Computed values

[HSE06] baddeleyite-type HfO2, Vac_O-Ti_Hf associate, 3-coordinate O site, mean O–Hf bond length 2.08 Å, spin-only moments 1 μB (charge +1) and 2 μB (charge 0) (remark: such values missed their lab check): E(q = +1, Req of q = 0) − E(q = +1, Req of q = +1) = 1.05 eV, SHR in charge state +1, from the geometry of charge state 0 = 30, effective phonon frequency ħΩ for charge state +1 in the +1/0 configuration coordinate diagram = 29 meV, E(q = 0, Req of q = +1) − E(q = 0, Req of q = 0) = 1.05 eV, SHR in charge state 0, from the geometry of charge state +1 = 29, effective phonon frequency ħΩ for charge state 0 in the +1/0 configuration coordinate diagram = 30 meV
[LAK on r2SCAN geometries] amorphous oxide with a metal composition of In:Ga:Zn = 5:1:3, O atom (bonded to 2 In, 1 Ga and 1 Zn; to 3 In and 1 Zn without the defect; 1.91 Å from the defect) at an O vacancy (charge +2; the missing O was bonded to 1 In, 1 Ga and 1 Zn; nearest metals Ga at 1.8 Å, Zn at 2.1 Å, In at 2.4 Å, Zn at 3.3 Å and In at 3.4 Å) (remark: such values missed their lab check; a learned potential made the glass): NQCC C_Q for ¹⁷O = 2.28 MHz
[HSE06 at r2SCAN's lattice] GaP, Si_Ga-Si_Ga associate, charge state 0, Cs symmetry (remark: the structure may be metastable in r2SCAN): average distance of 3 P neighbors from the defect's Si having the shorter nearest-P distance, 64-site supercell with one k-point = 2.259 Å, mean silicon–phosphorus neighbour distance (3 neighbours), defect's Si lying farther from its nearest P, 64-site cell, single-k-point sampling = 2.273 Å
[r²SCAN] oxygen vacancy near the a-HfO2/a-Al2O3 interface, 0.1 Å into the a-Al2O3 from interface 1 (remark: one site in one model; one charge is only metastable; the glass itself may hold the carrier; the defect moves or rebonds away from this site; a nearby site is lower; a lower state of another sort isn't counted; a lower structure may be missing; the same calculation in HSE06 missed its lab check): thermodynamic charge-state transition energy (+2/+1) measured from the valence band top of amorphous HfO2 = 5.03 eV
[r²SCAN] TiO2 (001) surface (P4_2/mnm, no. 136), rutile-type, slab thickness 17.7 Å, 1×1 relaxation cell, cut at a 1.48 Å interlayer gap, mixed Ti–O termination on both sides (remark: may depend on the slab's thickness; may be a surface state): energy to raise an electron from the highest filled state to the vacuum level = 5.79 eV
[HSE06] alpha-Al2O3 (R-3c, no. 167), Vac_Al-Hf_Al associate, charge +1, spin 3/2, about C1 symmetry, nucleus: O with 3 Al at 1.87 to 1.95 Å, with the most spin (remark: the ground state is unsure): smallest-magnitude principal value of the ¹⁷O hyperfine tensor = 23.9 MHz, intermediate-magnitude principal value of the ¹⁷O hyperfine tensor = 24.9 MHz, ¹⁷O principal hyperfine coupling constant (largest in magnitude) = -99.1 MHz, core correction A1c to the ¹⁷O Fermi-contact hyperfine coupling = 34.8 MHz
[r²SCAN] 4H-SiC (P6_3mc, no. 186), Co_i defect, 4H polytype, charge state -1 (remark: such values missed their lab check): initial-state contribution to the C 1s XPS binding-energy shift from the pristine crystal, averaged over 4 atoms 2.0 Å from the defect centre = -0.17 eV, initial-state contribution to the C 1s XPS binding-energy shift from the pristine crystal, averaged over 5 atoms 3.6 Å from the defect centre = -0.35 eV, C 1s initial-state CLS (binding-energy scale, perfect-crystal reference) of one atom at a distance of 4.8 Å from the defect centre = -0.38 eV
[PBEsol ΔSCF on r2SCAN+rVV10 geometries] clean GaN(10-10), Si atom (in C4H13N2Si; bonded to H and 2 N, and to N of the surface) of reacted SiH(NMe2)3 (split into C4H13N2Si (on Ga and N) and C2H6N (on Ga)), adsorbate coverage of 1.01 per nm² (remark: its lab check passed, but had no case like this; other products may be lower): Si 2p3/2 BE (vs. E_vac of the adsorbate-free surface, one-point calibration to experiment) = 106.40 eV